With HSE, we obtain for tetragonal ZnLuAlSe4 (I-4) (P = 1 GPa) a calculated E_g (direct) of 2.940 eV and a median of the optical transition energies of 5.791 eV.